InCu2Ba2 (Cmmm)
functional: r²SCAN
average partial charge on barium by Bader partitioning: 1.13 e
average partial charge on copper by Bader partitioning: -0.66 e
average partial charge on indium by Bader partitioning: -0.93 e

Zn2La (Fd-3m)
functional: r²SCAN
average partial charge on lanthanum by Bader partitioning: 1.12 e
average partial charge on zinc by Bader partitioning: -0.56 e

Mg3Eu4H14 (P-62m)
functional: r²SCAN
average partial charge on europium by Bader partitioning: 1.44 e
average partial charge on magnesium by Bader partitioning: 1.67 e
average partial charge on hydrogen by Bader partitioning: -0.77 e

EuAu2GaAl (P4/nmm)
functional: r²SCAN
average partial charge on europium by Bader partitioning: 1.42 e
average partial charge on gold by Bader partitioning: -1.69 e
average partial charge on gallium by Bader partitioning: 0.33 e
average partial charge on aluminum by Bader partitioning: 1.63 e

Pd5Rh4Ge4 (I4/m)
functional: r²SCAN
average partial charge on rhodium by Bader partitioning: -0.25 e
average partial charge on palladium by Bader partitioning: -0.18 e
average partial charge on germanium by Bader partitioning: 0.48 e

CrTl2LiBr6 (P2_1/c)
functional: r2SCAN+U+rVV10
average partial charge on lithium by Bader partitioning: 0.91 e
average partial charge on thallium by Bader partitioning: 0.72 e
average partial charge on chromium by Bader partitioning: 1.51 e
average partial charge on bromine by Bader partitioning: -0.65 e

CeCmCl5 (P2_1/m)
functional: r2SCAN+U
average partial charge on cerium by Bader partitioning: 1.83 e
mean net atomic charge of curium from Bader analysis: 1.83 e
average partial charge on chlorine by Bader partitioning: -0.73 e

Ho2(CO3)(OH)4 (P2_1/c)
functional: r2SCAN+rVV10
average partial charge on holmium by Bader partitioning: 2.27 e
average partial charge on hydrogen by Bader partitioning: 0.60 e
average partial charge on carbon by Bader partitioning: 2.37 e
average partial charge on oxygen by Bader partitioning: -1.33 e